Simulation summary

## hexagonal CdZn₂S₂Se(10-10) (space group P6₃mc), film thickness 6.8 Å
r²SCAN results
E_vac − E_CBM: 3.79 eV

## tetragonal SrZn₄Si₃ (space group P4/mmm), neutral silicon antisite on the zinc site, periodic cell with 32 atoms
PBEsol results
DOS within ~0.4 eV of EF: 0.217 states/eV per atom

## Ti3Nb2VN6 (space group Pmm2)
r²SCAN results
lattice parameter a: 3.014 Å
b: 4.277 Å
unit cell dimension c: 9.109 Å

## Mo2SeTe3 (space group Cm)
LDA results
computed Eg: 0.71 eV

## tetragonal ScRhAu₂(100) (space group I4/mmm), film thickness 9.7 Å
HSE06 results
DOS within ~0.2 eV of EF: 0.346 states/eV per atom

## SrMg6Ge2 (space group P4/mmm)
HSE12s results
DOS within ~0.4 eV of EF: 0.292 states/eV per atom

## tetragonal ordered MgSe₀.₅Te₀.₅ (space group I-42d)
PET-OMat-S (machine-learned potential) results
cell volume per atom: 30.5 Å^3/atom

## orthorhombic Fe₂PtNi₅ (space group Cmmm), ruthenium substitutional on iron, Ru doping level: 12.5%
PBEsol results
lattice parameter a: 7.169 Å
b: 7.150 Å
unit cell dimension c: 3.556 Å
average distance from the dopant site to its 12 nearest neighbors: 2.543 Å
volume change per atom: 0.858 %

## Sc4Pd2Ag, (0001) film, about 15 Å thick (on the ordered crystal's own axes), with Zr for the outermost Sc
HSE06 results
work function: 2.72 eV

## NbMo2Al8 (space group C2/m), (100) surface, 4.5 Å film
HSE06 results
work function: 4.11 eV

## Mn3Cu4Ge2 (space group P-62m), (10-10) surface, 17.9 Å film
r²SCAN+rVV10 results
remark: doubtful: it includes the strain energy of another functional's geometry
surface energy: 1.52 J/m^2

## Ca₂Ni₂Ge, (100)-oriented slab, roughly 9 angstroms thick, using the ordered phase's crystallographic axes
r²SCAN results
remark: doubtful
DOS within ~0.2 eV of EF: 0.577 states/eV per atom